{"formula": "Ti2WAl9", "sg": "No. 123", "xc": "PET-OMat-S (machine-learned potential)", "second-order elastic constant C44 [GPa]": 75.69}
{"formula": "Pr2CuS4", "sg": "I4/mmm", "xc": "SevenNet-0 (machine-learned potential)", "second-order elastic constant C44 [GPa]": 17.06, "Poisson's ratio (Hill)": 0.375, "longitudinal acoustic velocity (polycrystalline average) [km s⁻¹]": 4.913, "transverse elastic wave velocity in the polycrystal [km s⁻¹]": 2.197, "elastic Debye temperature θ_D [K]": 265.2}
{"formula": "Cu4AlGa3O8", "sg": "No. 164", "xc": "MACE-MPA-0 (machine-learned potential)", "second-order elastic constant C44 [GPa]": 31.97}
{"formula": "LiRhIn2", "sg": "No. 225", "xc": "PBEsol", "second-order elastic constant C44 [GPa]": 72.36, "Poisson's ratio (Hill)": 0.322, "longitudinal acoustic velocity (polycrystalline average) [km s⁻¹]": 4.356, "transverse elastic wave velocity in the polycrystal [km s⁻¹]": 2.232, "elastic Debye temperature θ_D [K]": 291.8}